Computed values

Within r2SCAN, V6C5 (P3112) is found to have a shear modulus of 186 GPa, a Young's modulus of 447 GPa, a Poisson ratio of 0.20, a density of 5.69 g/cm³, a hydrostatic bulk modulus of 250 GPa and a universal anisotropy index of 0.04.
Within r2SCAN, Sc4NiGa12 (Im-3m) is found to have a nearest neighbours (Ni–Ga) of 2.36 Å, a nearest neighbours (Ga–Ga) of 2.71 Å and a nearest neighbours (Sc–Ga) of 2.92 Å.
Within r²SCAN + spin-orbit coupling, CdSn2F6·6H2O (P-1) is found to have a r2SCAN gap with the coupling of 4.53 eV.
La3NiAl2O9 (P321) was studied in r²SCAN+U, where its mean Bader basin volume (La) equals 16.7 Å³, its mean Bader basin volume (Ni) equals 7.1 Å³, its mean Bader basin volume (Al) equals 3.1 Å³ and its mean Bader basin volume (O) equals 11.4 Å³.
Within r2SCAN, perovskite CaRhO3 (Pnma) is found to have an elastic constant (C11) of 297 GPa, an elastic constant (C12) of 132 GPa, an elastic constant (C13) of 167 GPa, an elastic constant (C22) of 307 GPa, an elastic constant (C23) of 114 GPa and an elastic constant (C33) of 247 GPa.
Within r2SCAN, Mg3Rh2Sn2 (R-3m) is found to have an interband ε2 (0.5 eV) of 20, an interband ε2 (0.75 eV) of 18, an interband ε2 (1 eV) of 17, an interband ε2 (1.25 eV) of 15, an interband ε2 (1.5 eV) of 11 and an interband ε2 (2 eV) of 17.
LiZrIrSn (F-43m) was studied in r2SCAN, where its bulk over shear modulus equals 1.90, its longitudinal sound speed equals 5.03 km/s, its transverse sound speed equals 2.79 km/s, its mean sound speed equals 3.11 km/s, its Debye temperature equals 361 K and its minimum lattice thermal conductivity equals 0.90 W/(m K).
Within r2SCAN, Cr2Pd9Au (P4/mmm) is found to have a sizes of spin moments (with spin-orbit coupling, Cr) of 3.33 μB.